DFT results

Calculations on Ge5SSe3Te in R3m, rhombohedral with v2-sregTM (remark: doubtful: the gap is so narrow that the bands may be inverted) yield an electron band mass of 0.26 m₀.